Task: estimate the HSE06 hybrid DFT result for the (11-20) rhombohedral CdInAlO<sub>4</sub> surface (R3m, #160) (6.7 Å thin film).
Answer: calculated E<sub>g</sub>^dir 2.682 eV

Task: estimate the GGA-PBEsol result for the (010) orthorhombic HfTiN surface (Cmmm, #65) (15.0 Å thin film).
Answer: mean distance to the closest neighbouring atom 2.115 Å, vertical distance between the film's topmost and bottommost nuclei 14.06 Å and min. internuclear distance 2.068 Å

Task: estimate the RPBE result for tetragonal ordered Mg<sub>0.5</sub>Zn<sub>0.5</sub>Te (P-4m2, #115).
Answer: directional harmonic mean hole mass ⟨1/m<sub>h</sub>*⟩⁻¹ 0.303 m_e and enthalpy of mixing ΔH<sub>mix</sub> from the F-43m end members ZnTe and MgTe 15.16 meV atom⁻¹

Q: What does optB88-vdW give for a neutral Se vacancy (site 1 of 3) in Nb2Se3Te (P3m1) (under +1% of biaxial strain in the (0001) plane, 24-atom cell) (remark: doubtful)?
A: The electronic density of states near the Fermi level (within about 0.4 eV) is 0.578 states/eV per atom.

Task: estimate the DFT-LDA result for neutral Al on the In site (site 1 of 2) in rhombohedral In<sub>2</sub>Ga<sub>2</sub>AlAs<sub>5</sub> (R3m, #160) (40-atom supercell, elemental reference states) (remark: doubtful: it includes the strain energy of another functional's geometry).
Answer: formation energy E<sub>f</sub> -0.35 eV

Q: What does MACE-MPA-0 (machine-learned potential) give for orthorhombic CdMg<sub>3</sub>STe<sub>3</sub> (Pmm2, #25)?
A: The bulk elastic modulus is 39 GPa.

Q: What does GGA-PBE give for a (100) film of SiO2 (about 8 Å thick, with S for the outermost O)?
A: The mean distance to the closest neighbouring atom is 1.829 Å, the distance between the outermost atomic planes is 9.238 Å and the distance from a substituted site to the nearest host atom in the film is 2.068 Å.

Task: estimate the GGA-PBEsol result for spinel zinc indate (Fd-3m, #227).
Answer: volume per atom 12.7 Å³ per atom

Q: What does MACE-MPA-0+D3(BJ) (machine-learned potential) give for a two-dimensional crystal of rhombohedral ZnAl<sub>2</sub>S<sub>4</sub> (zinc thioaluminate) (R3m, #160) (2-layer)?
A: The cleavage energy E<sub>cl</sub> is 0.64 J m-2.

Task: estimate the GGA-PBEsol result for the (101) face of tetragonal Bi<sub>2</sub>O<sub>2</sub>Te (bismuth oxytelluride) (I4/mmm, #139) (3.8 Å thin film).
Answer: mean distance to the closest neighbouring atom 2.315 Å, vertical distance between the film's topmost and bottommost nuclei 1.951 Å and min. internuclear distance 2.120 Å

Q: What does r²SCAN+rVV10 give for neutral Al on the Ru site in cubic RuCoAl<sub>2</sub> (Fm-3m, #225) (supercell of 32 atoms)?
A: The electronic density of states near the Fermi level (within about 0.4 eV) is 0.304 states/eV per atom.

Task: estimate the GGA-PBE result for Zn incorporated on the Mn sublattice in cubic MnFe (Pm-3m, #221) (25% Zn-doped).
Answer: electronic density of states near the Fermi level (within about 0.4 eV) 1.259 states/eV per atom, spin polarization near the Fermi level 36.88 %, total magnetization of the cell 11.05 μ_B and maximum spin magnetic moment on a single atom 1.629 μ_B

Q: What does optB86b-vdW give for orthorhombic ReMoP<sub>2</sub>I<sub>2</sub> (Pmc2<sub>1</sub>, #26)?
A: The heat of formation is -0.05 eV atom⁻¹.

Task: estimate the PET-MAD-S 1.6 (machine-learned potential) result for the (11-20) rhombohedral InGa<sub>2</sub>Al<sub>2</sub>As<sub>5</sub> surface (R3m, #160) (4.1 Å thin film).
Answer: specific surface energy 0.57 J m-2

Task: estimate the r2SCAN meta-GGA result for N incorporated on the O sublattice in cuprite (copper(I) oxide) (25% N-doped).
Answer: unit cell dimension a 4.244 Å, avg. dopant–NN distance (4 neighbors) 1.813 Å and relative variation of the volume per atom -0.888 %

Q: What does GGA-PBE give for Ag incorporated on the Mg sublattice in tetragonal MgLu<sub>2</sub>S<sub>4</sub> (I4<sub>1</sub>/amd, #141) (sublattice concentration 1/4) (remark: doubtful)?
A: The total magnetization of the cell is 0.001 μ_B and the maximum spin magnetic moment on a single atom is 0.000 μ_B.

Q: What does HSE06@PBE give for the (100) face of tetragonal SrLaGaO<sub>4</sub> (strontium lanthanum gallate) (I4mm, #107) (9.6 Å thin film)?
A: The calculated E<sub>gap</sub> is 4.10 eV.

Task: estimate the optB88-vdW result for a two-dimensional crystal of monoclinic ordered SnS<sub>1.4</sub>Se<sub>0.6</sub> (Cm, #8) (1L).
Answer: directional harmonic mean hole mass ⟨1/m<sub>h</sub>*⟩⁻¹ 0.408 m_e

Q: What does GGA-PBEsol give for Ga<sub>6</sub>InAlP<sub>4</sub>As<sub>4</sub> (P1)?
A: The directional harmonic mean hole mass ⟨1/m<sub>h</sub>*⟩⁻¹ is 0.141 m_e and the enthalpy of mixing ΔH<sub>mix</sub> from the Cm end members InGa<sub>3</sub>P<sub>2</sub>As<sub>2</sub> and AlGa<sub>3</sub>P<sub>2</sub>As<sub>2</sub> is 1.069 meV atom⁻¹.

Task: estimate the r2SCAN meta-GGA result for a neutral Ag-site vacancy in cubic Na<sub>3</sub>AgIn<sub>2</sub> (Fd-3m, #227) (supercell of 24 atoms) (remark: doubtful: the average over energy may be far from the value at the Fermi level itself, and can even change the other way).
Answer: electronic density of states near the Fermi level (within about 0.4 eV) 0.329 states/eV per atom

Task: estimate the GGA-PBE result for a neutral W-site vacancy in cubic tungsten(VI) oxide (supercell of 32 atoms).
Answer: total magnetization of the cell 6 μ_B and maximum spin magnetic moment on a single atom 0.735 μ_B

Task: estimate the GGA-PBEsol result for a substitutional Mn atom in fcc nickel (sublattice concentration 1/27).
Answer: electronic density of states near the Fermi level (within about 0.4 eV) 1.456 states/eV per atom, spin polarization near the Fermi level -55.59 %, total magnetization of the cell 19.12 μ_B and maximum spin magnetic moment on a single atom 3.002 μ_B

Q: What does MACE-MPA-0 (machine-learned potential) give for the (110) surface of zinc-blende GaSb (F-43m) (10.8 Å film)?
A: The specific surface energy is 0.44 J m-2.

Task: estimate the PBE+D3(BJ) result for a two-dimensional crystal of ordered GaTe<sub>0.5</sub>Se<sub>0.5</sub> (remark: doubtful: it includes the strain energy of another functional's geometry).
Answer: E<sub>mix</sub> (reference: GaSe and GaTe sheets of the same type) 9.196 meV atom⁻¹